r2SCAN+rVV10 gives a polar orthorhombic Hf₀.₅Zr₀.₅O₂(111) thin film (space group Pca2_1) with rhodium (111) top and bottom electrodes shorted together (6 cation planes thick, ordered alloy, fcc Rh strained to fit the film, abrupt single-domain model, polarization counted from cubic fluorite, polarized from bottom to top, with one O vacancy in the outermost layer at the top interface, one per 45 Å², neutral cell) (remark: not checked against measurements) a post-relaxation distance from the vacant lattice site to the closest Zr of 2.07 Å, a post-relaxation distance from the vacant lattice site to the closest Rh of 1.83 Å, a post-relaxation distance from the vacant lattice site to the closest O of 2.15 Å and a post-relaxation distance from the vacant lattice site to the closest Hf of 2.01 Å.
r2SCAN-D4//ωB97X-D3(BJ) gives gaseous Zn(iBu) (name: isobutylzinc) (remark: not checked against measurements) a vertical IE of 7.01 eV, a first adiabatic ionization energy of 6.82 eV, an EA_v of 0.60 eV, an electron affinity E(optimized neutral) − E(optimized anion) of 0.69 eV and an E(neutral) − E(anion) at the anion's equilibrium geometry of 0.79 eV.
rev-vdW-DF2//r2SCAN+rVV10 gives adsorbed TiI₄ on clean anatase-TiO₂(101) (adsorbed as the whole molecule, 0.86 per square nanometre) (remark: not checked against measurements) an adsorption energy E_ads (negative = exothermic) of -1.44 eV.
PBEsol on r2SCAN+rVV10 geometries predicts that the 180° domain wall on the (101̄0) plane in wurtzite Ga₀.₇₅₀Sc₀.₂₅₀N (IDB* zigzag wall, one random alloy configuration, 216-site supercell) (remark: not checked against measurements) has a domain-wall energy of 207 mJ/m².
rev-vdW-DF2 gives an ordered monolayer of the alcohol C4H10O (R-OH → RO* + H*, R = butyl, H* on a surface anion) on unmodified WO₃(001) in the monoclinic phase (surface density 1.84 molecules per nm², 1 in each cell) (remark: protons moved, so the layer isn't quite the equation's product) a no. of gauche bonds in tails of 0 per cell, an average number of bonds formed with the substrate of 1 per molecule and an adsorbate–substrate bond distance r(O–W) of 2.25 Å.
r2SCAN on r2SCAN+rVV10 geometries gives intact adsorbed HCOOH on adsorbate-free Ru(0001) (adsorption density 0.99 nm⁻²) (remark: at best metastable, as a reacted form is lower) a work function of the adsorbate-covered surface of 4.41 eV.
r2SCAN meta-GGA predicts that an O atom (bonded to 3 Zn; 3.35 Å from the defect) at an O vacancy holding one H (charge +1; as H on metal; the missing O was bonded to 1 In, 1 Ga and 2 Zn; nearest metals Ga at 1.8 Å, Zn at 2.0 Å, Zn at 2.4 Å, In at 2.6 Å and Zn at 3.5 Å) in amorphous 2:1:3 indium-gallium-zinc oxide (remark: not checked against measurements; a learned potential made the glass; without the cell's charged background, about 0.2 eV higher per unit of positive charge; with the core hole its sign may differ) has an initial-state ΔBE(O 1s) vs. the O mean in the defect-free film of -0.14 eV and a change in the atom's initial-state O 1s binding energy on introducing the defect of 0.01 eV.
PBEsol on rescaled r2SCAN geometries predicts that a freestanding (111) thin film (t = 3.08 nm) of Rh [Fm3̄m] (14-atomic-layer-thick film) (remark: this method missed its lab check on elements' work functions) has a work function Φ of 5.29 eV.
HSE06 hybrid DFT gives a •N=Si2 center near the interface of Si₃N₄ on Si(001) (1.6 Å into the amorphous Si3N4 from interface 2, total charge +1, reaction: N-H → bare N + H in a nearby bond) (remark: one path at one site in one model; a carrier stays in the bands, so the reacting atoms have another charge; not checked against measurements) an energy barrier from the initial state to the transition state of 3.26 eV.
r2SCAN+rVV10 gives monoclinic (P21/c) HfO2 with Y on 12.5% of the cation sites and compensating vacancies on 3.12% of the O sites, with the dopants filling adjacent cation planes in turn, normal to the polar phase's a axis (Hf₂₈Y₄O₆₂ supercell, cell shape and volume relaxed to zero stress) (remark: not checked against measurements) a calculated band gap (counting any defect levels) of 4.1 eV.
transition-state theory on r2SCAN+rVV10 predicts that the reaction [C6H8]H* + RuO4 → [C6H8]ORuO2(OH)* at a full inhibitor layer of 1-hexyne (bound by BuCCH → C6H9* + ½ H2; 6.1 per nm²) on bare Cu(111) (1.48 nm² cell, gas at 10 Pa) (remark: not checked against measurements; an unconfirmed saddle; each molecule is taken to wait as the bound ion; the adsorbed precursor is ionized, so this holds only at about one per cell; with estimated vibrations) has a log10 of the prefactor of the reaction from the adsorbed state in s⁻¹ at 250 °C of 12.3 and a log10(k/s⁻¹) from the adsorbed state at 250 °C of 0.1.
r2SCAN+rVV10 predicts that octafluorocyclobutane adsorbed on bare Mo(110) (coverage 0.89 per nm², intact) has a deformation energy of the surface of 0.00 eV, an adsorbate distortion energy of 0.01 eV, an interaction energy of adsorbate and substrate frozen in their adsorbed geometries of -0.42 eV and an adsorption energy contribution from nonlocal vdW correlation of -0.35 eV.
ωB97M-V//ωB97X-D3(BJ) predicts that the loss of CO from CoCl(CO) to give CoCl in the gas phase (remark: not checked against measurements; unsure, as CCSD(T) disagrees) has a bond cleavage energy at 0 K of 1.56 eV.
HSE06 hybrid DFT predicts that F_O in amorphous In-Zn oxide (In:Zn = 1:2) (site: O, original first shell: 3 Zn at 1.92/1.99/2.06 Å + 1 In at 2.28 Å) (remark: a learned potential made the glass; not checked against measurements; one site in one model; includes a lasting rearrangement of the glass) has an O vacancy filling energy relative to ½F₂ (q = 0 empty, q = +1 filled, E_F at the CBM, negative if exothermic) of -4.59 eV and an O vacancy filling energy relative to ½F₂ (q = +2 empty, q = +1 filled, E_F at the CBM, negative if exothermic) of -4.18 eV.
transition-state theory on r2SCAN+rVV10 gives the reaction Mo(C6H6)2 → Mo(C6H6)* + C6H6 at a full inhibitor layer of acetic acid (bound by AcOH + NH2* → C2H3O2* + NH3; 4.3 per nm²), less one molecule per cell, on amorphous Si3N4 with 4.3 NH2 and 4.3 NH per nm² (1.16 nm² cell, gas at 10 Pa) (remark: not checked against measurements; a structure isn't fully relaxed; its edge-sharing tetrahedra may be unusually reactive; one patch of a glass that a learned potential made; the slab has a lower form; with estimated vibrations) a log₁₀ of the net reaction rate per surface site (s⁻¹) at 150 °C, side reactions ignored of -9.6, a log₁₀ of the net reaction rate per surface site (s⁻¹) at 250 °C, side reactions ignored of -7.2 and a log₁₀ of the net reaction rate per surface site (s⁻¹) at 350 °C, side reactions ignored of -5.6.
harmonic transition-state theory on r2SCAN+rVV10//rev-vdW-DF2 predicts that the surface reaction NH₃* + I* ⟶ NH₂* + HI* on the Al/Sc-terminated Al₃Sc(111) slab (remark: the same calculation in rev-vdW-DF2 missed its lab check on barriers) has a log10 of the forward reaction rate per site in s⁻¹ at unit coverages and 200 °C of -4.7, a log10 of the forward reaction rate per site in s⁻¹ at unit coverages and 300 °C of -1.8, a log10 of the forward reaction rate per site in s⁻¹ at unit coverages and 400 °C of 0.2 and a log₁₀(k_−1/s⁻¹), reverse step, per site with θ = 1 for each reacting adsorbate, T = 300 °C of 10.4.
r2SCAN with semicore states predicts that a Zn atom (bonded to 4 O at 1.93 to 2.10 Å) in In-Zn-O in the amorphous phase (In:Zn at. ratio 5:1) (undefected host, quenched structure no. 2) (remark: such values missed their lab check; a learned potential made the glass; the sign means little, as η is near 1) has a ⁶⁷Zn quadrupole coupling C_Q (eQV_zz/h) of 10.6 MHz.
HSE06 hybrid DFT gives Bi-doped monoclinic Hf₀.₅Zr₀.₅O₂ (P21/c) with Bi on 18.8% of cation sites and charge-compensating vacancies on 4.69% of O sites (cell and ions relaxed to zero stress, single Hf₁₃Zr₁₃Bi₆O₆₁ SQS cell) (remark: not checked against measurements) a shortest lattice parameter of the pseudocubic cell of 5.207 Å, an intermediate axis length of the pseudocubic unit cell of 5.248 Å and a longest edge of the pseudocubic cell of 5.414 Å.
r2SCAN meta-GGA predicts that calcium substituting for silicon in zinc-blende Ge₀.₅Si₀.₅ has a shortest Ca–Ge bond length, q = +1 of 2.72 Å, an off-center displacement of Ca (charge state +1) of 1.22 Å, a shortest Ca–Ge bond length, q = 0 of 2.69 Å, an off-center displacement of Ca (charge state 0) of 1.15 Å, a shortest Ca–Ge bond length, q = -1 of 2.73 Å and an off-center displacement of Ca (charge state -1) of 1.12 Å.
transition-state theory on HSE06-D3(BJ)//r2SCAN+rVV10 predicts that HfCl4 adsorbed on a full inhibitor layer of dichlorodimethylsilane (bound by SiMe2Cl2 + H* → SiC2H6Cl* + HCl; 2.8 per nm²) on a-SiO₂ slab with 4.1 surface OH per nm² (A = 1.45 nm² per cell) (remark: not checked against measurements; one patch of a glass that a learned potential made; the slab has a lower form; with estimated vibrations) has a log10(k_des/s⁻¹) for molecular desorption at 150 °C of 10.2, a log10(k_des/s⁻¹) for molecular desorption at 250 °C of 11.6 and a log10(k_des/s⁻¹) for molecular desorption at 350 °C of 12.6.
DFT (PBEsol) gives rock-salt LuBi (r2SCAN-relaxed structure) (remark: without dispersion, so weakly bound layers or chains may lie too far apart) an average Fermi velocity of 7.39 ×10⁵ m/s.
optB88-vdW//rev-vdW-DF2 predicts that the elementary step NbF₂* + * → NbF* + F* on NbSi₂(101̄2) with Si termination (remark: the same calculation in rev-vdW-DF2 missed its lab check; the surface itself rearranges; the saddle has no imaginary mode on a rigid slab) has an intrinsic activation energy of the surface step, from the adsorbed reactant of 0.52 eV.
r2SCAN with spin–orbit coupling predicts that Zr2Cu [I4/mmm] (r2SCAN structure) (remark: the lattice has imaginary phonons at 295 K in one or more functionals) has an areal ballistic conductance for transport normal to the (001) plane of 0.352 ×10¹⁵ S/m², an areal ballistic conductance for transport normal to the (100) plane of 0.508 ×10¹⁵ S/m², an areal ballistic conductance for transport normal to the (110) plane of 0.491 ×10¹⁵ S/m², an areal ballistic conductance for transport normal to the (101) plane of 0.499 ×10¹⁵ S/m² and an areal ballistic conductance for transport normal to the (111) plane of 0.491 ×10¹⁵ S/m².
PBEsol on r2SCAN+rVV10 geometries gives Y in place of Zr paired with a vacancy of O at the 180° domain wall on (100) in polar orthorhombic (Pca21) ZrO2 (with the tetragonal pattern kept and the polar layers in register, charge +1, defect at (0, 0, 0) and (0.25, -0.25, 0.25) of the non-polar parent's cell, 3-fold O site, one defect per 51 Å² of wall) (remark: not checked against measurements; the defect changes its form as the wall passes; a layer can be half reversed, so the wall's places are only nominal; the wall slides freely from some places; the fixed cell favours places midway through a step; the wall is held partway through a step, so it depends on the defects' spacing; uncorrected for its images' field, which can attract the wall) a domain-wall binding energy of the defect (positive = bound) of 0.426 eV.